DFT results

[r²SCAN] Ba2Si(001) in Pnma: ionization potential = 1.98 eV
[r²SCAN] Y2Ti3O9(010) in Pnma: ionization potential = 5.77 eV
[r²SCAN] Ag2VO2(AsO4) in P-1, (011) slab: ionization potential = 6.77 eV
[r²SCAN] LaMoO4(010) in C2/c: ionization potential = 3.87 eV